| Compound | Space group | Method | Remark | Result | experiment |
|---|---|---|---|---|---|
| cubic SrF2 | Fm-3m | DFT-LDA | doubtful: it includes the strain energy of another functional's geometry | formation energy -4.2 eV/atom | formation enthalpy = -1215 kJ/mol (298 K) |
| trigonal LaAgZnAs2 | No. 156 | HSE06@PBE | - | calculated VBM–CBM gap 0.7 eV | - |